MoSe3 (Im-3); DFT (r2SCAN); volume: 21.9 Å³ per atom
tetragonal MgY<sub>2</sub>ScO (P4/mmm, tetragonal); SevenNet-0 (machine-learned potential) (remark: without LO-TO splitting); top optical phonon: 236 cm⁻¹
trigonal BaPtWO<sub>6</sub> (P312, trigonal); DFT (r2SCAN) (remark: without LO-TO splitting); top optical phonon: 762 cm⁻¹
cubic CaAg<sub>2</sub>In (Fm-3m, cubic), under 3 GPa; DFT (r2SCAN); density of states within about 0.2 eV of the Fermi level: 0.406 states/eV per atom; mean Fermi velocity: 8.365 10⁵ m/s